crystal & space group & case & method & result \\
\hline
pyrochlore Sc2Si2O7 & Fd-3m & - & r2SCAN meta-GGA & bulk modulus K 267 GPa \\
Ag$_{3}$F$_{2}$ (silver fluoride) & P6$_{3}$/mmc & - & HSE06 hybrid DFT & theoretical E$_{gap}$ 0.00 eV \\
KPb7Mo8O32 & I-4 & - & r2SCAN meta-GGA & formation energy per atom -1.97 eV per atom \\
Y$_{4}$CuTe$_{4}$ (yttrium copper telluride) & P-43m & - & r2SCAN+rVV10 & formation energy per atom -1.19 eV per atom \\
Sc(SH)S & I41md & - & HSEsol & cell volume per atom 19.1 Å^3/atom \\
ordered ZrNiGe$_{0.75}$Si$_{0.25}$ & P-43m & (1 1 1) slab, NSP calculation & r2SCAN+rVV10 & γ$_{surf}$ 2.34 J/m² \\
Li$_{3}$O$_{12}$Sb$_{4}$ & P-1 & - & r2SCAN+rVV10 & bulk modulus K 90 GPa \\
ordered NaCuMg$_{0.5}$Zn$_{0.5}$Te$_{2}$ & P2$_{1}$/m & - & r2SCAN meta-GGA & formation energy per atom -0.62 eV per atom \\
B$_{2}$Ba$_{2}$CaO$_{6}$ & C2/m & - & r2SCAN meta-GGA & bulk modulus K 86 GPa \\
PtZnGe & F-43m & - & r2SCAN+rVV10 & cell volume per atom 17.1 Å^3/atom \\
AsBiLi$_{2}$S$_{4}$ & P2$_{1}$ & - & r2SCAN+D4 & density 4.11 g/cm³; energy above the convex hull of competing phases 40 meV per atom \\
As$_{2}$Ba$_{3}$Cd$_{2}$S$_{2}$ & R-3m & - & HSE06 hybrid DFT & theoretical E$_{gap}$ 1.43 eV \\
Pt2GaGe & Pmn21 & (101) surface, slab: large & the study of adsorption in BEEF-vdW (on RPBE's structures) & Bayesian error estimate σ for the adsorption energy of oxygen (BEEF-vdW) 0.39 eV; standard deviation σ$_{BEEF}$ of the binding energy of adsorbed CO 0.14 eV; standard deviation of E$_{ads}$(O) − E$_{ads}$(CO) over the BEEF-vdW ensemble 0.48 eV \\
Zr9O2N4 & P-3c1 & - & r2SCAN meta-GGA & net magnetic moment μ 0.00 μB per atom \\
MgNiIr4Zn2 & Pmm2 & (010) surface, slab: large & r2SCAN meta-GGA & *H$_{2}$O adsorption energy ΔE from r2SCAN -0.31 eV; *NH$_{3}$ adsorption energy ΔE from r2SCAN -0.84 eV; r2SCAN adsorption energy difference (H$_{2}$O minus NH$_{3}$) 0.53 eV \\
Mg$_{4}$Ru$_{7}$Ge$_{6}$ (magnesium ruthenium germanide) & Im-3m & - & r2SCAN meta-GGA & formation energy per atom -0.18 eV per atom \\